{"formula": "SiO2 (silica)", "sg": "P4_2/mnm", "case": "(001)-oriented surface, rutile-type structure, 16.0 Å slab, with a stepped cut in a cell of 5.92 × 5.92 Å", "xc": "DFT-r2SCAN", "remark": "may depend on the slab's thickness; may be a surface state", "ionization potential (IP) of the highest occupied state [eV]": 7.01}